Computed values

With r2SCAN+rVV10, we obtain for YScN₂ in P4/mmm a calculated energy band gap of 0.4 eV.

Calculations on the (100) surface of Mg4ZnS5 in C2/m (15.9 Å film) with PBE yield a calculated energy band gap of 1.3 eV.